Computed values

1. CrO3 (chromium oxide) (space group Ama2, #40), under uniaxial strain of -0.75% in the [001] direction: PBE+D3(BJ) total (electronic + ionic) dielectric constant 6.6
2. wolframite-type ScNbO4 (space group P2/c, #13), (001) plane strained biaxially by +1%: DFT-PBEsol E(ε) − E(0) 1.833 meV per atom, mean in-plane stress (negative in compression) 2.808 GPa
3. CaSO4 (space group F-43m, #216): DFT-r2SCAN effective mass of electrons 0.71 m_e
4. Li2CrGeO5 (space group Pmn21): DFT-r2SCAN magnetic moment per atom 0.22 Bohr magnetons per atom
5. VPtS4 (vanadium platinum sulfide) (space group P2/m, #10): DFT (LDA) magnetic moment per atom 0.18 Bohr magnetons per atom
6. InBAl2P4 (space group Pmm2): HSE06@PBE calculated direct band gap 1.319 eV
7. Zn2SeS (space group P3m1), -1% uniaxial strain along [11-20]: DFT-PBEsol total (electronic + ionic) dielectric constant 9.4
8. WSSe, atomically thin sheet, uniaxial strain of +2% parallel to the shortest primitive vector: DFT-PBEsol reciprocal of the direction-averaged inverse hole effective mass 0.413 m_e, E(ε) − E(0) 4.445 meV per atom, in-plane uniaxial stress (+ tensile, − compressive) 2.517 N/m